Formula & Case & Theory & Remark & Trap energy E$_T$ − E$_V$ for the +1/0 transition, referenced to the Si valence band [eV] & CTL (+1/0) depth below the Si CBM [eV] & (+1/0) charge transition level above the a-SiO$_2$ VBM [eV] & Conduction band minimum of amorphous SiO$_2$ minus the (+1/0) charge transition level [eV] & Trap energy E$_T$ − E$_V$ for the 0/-1 transition, referenced to the Si valence band [eV] & CTL (0/-1) depth below the Si CBM [eV] \\
\hline
a Si vacancy near the interface of SiO2 on Si(110) & 6.7 Å into the Si from interface 1, at a site bonded to 4 Si & HSE & one site in one model; this method missed its lab check & 0.19 & 0.93 & 3.74 & 3.73 & 0.67 & 0.46 \\